Calculated properties

Calculations on ZnY7 (P4/mmm) with DFT (r2SCAN) yield a resistivity–mean free path product along the worst axis of 75.6 ×10⁻¹⁶ Ω m².

Calculations on CuRh2Sc4 (R-3m) with DFT (r2SCAN) yield a resistivity–mean free path product along the worst axis of 14.8 ×10⁻¹⁶ Ω m².

Calculations on Tm2Ni2Al (Immm) with DFT (r2SCAN) yield a resistivity–mean free path product along the worst axis of 27.3 ×10⁻¹⁶ Ω m².

With DFT (r2SCAN), we obtain for ScNi4P3 (P4/mmm) a resistivity–mean free path product along the worst axis of 11.0 ×10⁻¹⁶ Ω m².

With DFT (r2SCAN), we obtain for HoPdZn (P-62m) a resistivity–mean free path product along the worst axis of 20.4 ×10⁻¹⁶ Ω m².

Calculations on SrLaSn2 (P4/mmm) with DFT (r2SCAN) yield a resistivity–mean free path product along the worst axis of 28.8 ×10⁻¹⁶ Ω m².

With DFT (r2SCAN), we obtain for ZnRu5Hf2B2 (P4/mbm) a resistivity–mean free path product along the worst axis of 17.5 ×10⁻¹⁶ Ω m².

With DFT (r2SCAN), we obtain for V12Zr2P7 (P-6) a resistivity–mean free path product along the worst axis of 43.2 ×10⁻¹⁶ Ω m² and a spin polarization P of the electric current of -2 %.